[BEEF-vdW] Ga8PAs4Sb3 in Cm: calculated gap between filled and empty levels = 0.068 eV
[rVV10] BiInSb6Te12 in P1, Cd substituting for Sb (site 4 of 6), 1 in 12: calculated gap between filled and empty levels = 0.000 eV
[r2SCAN meta-GGA] Ca2LaRuO6 in Pc, N substituting for O (site 4 of 6), 1 in 24 (remark: not the ground state): lattice constant a = 5.614 Å, lattice constant b = 5.853 Å, lattice constant c = 9.844 Å, mean distance from the doped site to its nearest neighbour = 1.671 Å, change in volume per atom = 0.252 %
[HSE06 hybrid DFT] NaAgGa2S4 in I-4, neutral Ga vacancy (site 2 of 2), 32-atom cell, from the pure elements (remark: doubtful: it includes the strain energy of another functional's geometry): formation energy = 6.25 eV